Calculated properties

interstitial H in non-crystalline InGaZnO4, realization no. 3 of the 168-atom cell | HSE06 (remark: a learned potential made the glass; not checked against measurements; the RPA puts such levels lower in energy) | transition level below conduction band (+1/-1, between each charge's most stable site, counting only the hydride at -1) -0.93 eV | transition level below conduction band (+1/-1, between each charge's most stable site) -0.51 eV
interstitial hydrogen in amorphous indium zinc oxide (In:Zn = 1:3), realization no. 1 of the 153-atom cell | HSE06 (relaxed in HSE06) (remark: a learned potential made the glass; not checked against measurements; the RPA puts such levels lower in energy; the trap may ionise in a larger cell) | transition level below conduction band (+1/-1, between each charge's most stable site) -0.53 eV
a-In-Ga-Zn-O (In:Ga:Zn = 5:1:3) containing an H_i defect, site-averaged | HSE06 (remark: a learned potential made the glass; not checked against measurements; the RPA puts such levels lower in energy) | transition level below conduction band (+1/-1, counting only the hydride at -1) -1.22 eV
h-BN (monolayer, free-standing), defect: Ge_B | HSE06 (remark: the conduction band edge is a weakly bound state; such values missed their lab check) | transition level below conduction band (+1/0) 4.80 eV | transition level below conduction band (0/-1) 2.35 eV
a-In-Ga-Zn-O (In:Ga:Zn = 1:2:1) containing an O_i defect, site-averaged | HSE06 (relaxed in HSE06) (remark: a learned potential made the glass; not checked against measurements, and a related check on crystals missed; the RPA puts such levels lower in energy) | transition level below conduction band (0/-2) 1.16 eV
an O vacancy in amorphous In-Ga-Zn oxide (In:Ga:Zn = 3:2:1), 174-atom sample no. 8 | HISS (remark: a learned potential made the glass; not checked against measurements) | transition level below conduction band (+2/0, between each charge's most stable site) 0.26 eV
a-In-Ga-Zn-O (In:Ga:Zn = 3:1:1) containing an H_i defect, realization no. 1 of the 168-atom cell | HISS (remark: a learned potential made the glass; not checked against measurements) | transition level below conduction band (+1/-1, between each charge's most stable site, counting only the hydride at -1) -0.85 eV | transition level below conduction band (+1/-1, between each charge's most stable site) -0.30 eV
O-site N dopant in a-Ga2O3, at an O site with original Ga–O bond lengths of 1.82, 1.87 and 2.16 Å | DD-PBE0 (remark: a learned potential made the glass; not checked against measurements, and a related check on crystals missed; one site in one model) | transition level below conduction band (+1/-1) 2.14 eV | transition level above valence band (+1/-1) 2.59 eV